Calculated properties

ZnIn2Te4 (I-4)
functional: r²SCAN+rVV10
calculated least direct gap with spin-orbit coupling: 1.10 eV
observed: smallest direct gap = 1.87 eV (reflectivity)

K2Hg3Ta2S8 (C2)
functional: r²SCAN+rVV10
calculated least direct gap with spin-orbit coupling: 1.72 eV

SrYCuTeSe2 (Cmcm)
functional: r²SCAN+rVV10
calculated least direct gap with spin-orbit coupling: 1.07 eV

PtGeS (P213)
functional: r2SCAN
calculated least direct gap with spin-orbit coupling: 1.53 eV